r²SCAN run on boron nitride (BN) (#186), B4 structure, fully relaxed (pure) shear in the (0001)[1-100] system finished: stiffness of the softest long-wavelength acoustic wave (at 17.5% shear strain) = 240.5 GPa, stiffness of the softest long-wavelength acoustic wave (at 24.5% shear strain) = 126.9 GPa
r²SCAN run on cadmium telluride (CdTe) (#216), fully relaxed (110)[1-10] shear deformation finished: stiffness of the softest long-wavelength acoustic wave (at 35% shear strain) = 3.2 GPa, stiffness of the softest long-wavelength acoustic wave (at 45.5% shear strain) = 3.9 GPa
r²SCAN run on silicon carbide (SiC) (#216), uniaxial tension along [100] superimposed on a constant hydrostatic tensile stress of 2 GPa, other stress components relaxed, stress and strain relative to the hydrostatic state finished: stiffness of the softest long-wavelength acoustic wave (at 30% tensile strain) = 22.6 GPa
PBEsol run on cobalt (Co) (#194), under hydrostatic tension (remark: past the first instability in PBEsol) finished: stiffness of the softest long-wavelength acoustic wave (at 8% mean linear strain) = 46.8 GPa, stiffness of the softest long-wavelength acoustic wave (at 12% mean linear strain) = 29.3 GPa
r²SCAN run on La2O3 (P-3m1), A-type structure, in tension along [2-1-10], other stresses relaxed (remark: past the first instability in r2SCAN) finished: stiffness of the softest long-wavelength acoustic wave (at 7.5% tensile strain) = 10.8 GPa, stiffness of the softest long-wavelength acoustic wave (at 10% tensile strain) = 8.4 GPa, stiffness of the softest long-wavelength acoustic wave (at 15% tensile strain) = 4.0 GPa, stiffness of the softest long-wavelength acoustic wave (at 25% tensile strain) = -3.8 GPa
r²SCAN run on ruthenium metal (Ru) (#225), under [110] uniaxial compressive stress finished: stiffness of the softest long-wavelength acoustic wave (at 4% compressive strain) = 118.0 GPa, stiffness of the softest long-wavelength acoustic wave (at 6% compressive strain) = 118.4 GPa
r²SCAN run on PtAl2 (Fm-3m), fluorite-type structure, in tension along [210], other stresses relaxed finished: stiffness of the softest long-wavelength acoustic wave (at 7.5% tensile strain) = 5.5 GPa
r²SCAN run on cobalt aluminide (CoAl) (#221), under uniaxial strain perpendicular to (110), in-plane lattice parameters fixed (remark: run without spin, though a magnetic state lies lower at the highest stress) finished: stiffness of the softest long-wavelength acoustic wave (at 12% tensile strain) = 11.1 GPa
r²SCAN run on zinc telluride (ZnTe) (#216), fully relaxed (111)[-1-12] shear deformation finished: stiffness of the softest long-wavelength acoustic wave (at 31.5% shear strain) = -0.2 GPa
r²SCAN run on iron monoaluminide (FeAl) (#221), [100] tensile deformation with full transverse and shear relaxation (remark: a lower, probably false magnetic state was set aside; run without spin, though a magnetic state lies lower at the highest stress; past the first instability in r2SCAN) finished: stiffness of the softest long-wavelength acoustic wave (at 7.5% tensile strain) = 65.6 GPa, stiffness of the softest long-wavelength acoustic wave (at 10% tensile strain) = 62.5 GPa, stiffness of the softest long-wavelength acoustic wave (at 17.5% tensile strain) = 35.9 GPa
r²SCAN run on quicklime (CaO) (#225), [100] tensile deformation with full transverse and shear relaxation finished: stiffness of the softest long-wavelength acoustic wave (at 5% tensile strain) = 60.3 GPa, stiffness of the softest long-wavelength acoustic wave (at 7.5% tensile strain) = 47.8 GPa
r²SCAN run on aluminum arsenide (AlAs) (#216), uniaxial tension along [100] superimposed on a constant hydrostatic tensile stress of 2 GPa, other stress components relaxed, stress and strain relative to the hydrostatic state finished: stiffness of the softest long-wavelength acoustic wave (at 30% tensile strain) = 4.2 GPa
r²SCAN run on niobium metal (Nb) (#229), fully relaxed (110)[1-10] shear deformation finished: stiffness of the softest long-wavelength acoustic wave (at 3.5% shear strain) = 2.7 GPa
r²SCAN run on copper dialuminide (CuAl2) (#140), C16 structure, (110)[1-11] shear, all other stress components relaxed finished: stiffness of the softest long-wavelength acoustic wave (at 17.5% shear strain) = 9.3 GPa
r²SCAN run on scandium mononitride (ScN) (#225), fully relaxed (111)[11-2] shear deformation (remark: past the first instability in r2SCAN) finished: stiffness of the softest long-wavelength acoustic wave (at 10.5% shear strain) = 96.8 GPa, stiffness of the softest long-wavelength acoustic wave (at 14% shear strain) = 77.2 GPa, stiffness of the softest long-wavelength acoustic wave (at 21% shear strain) = 40.2 GPa, stiffness of the softest long-wavelength acoustic wave (at 35% shear strain) = -16.3 GPa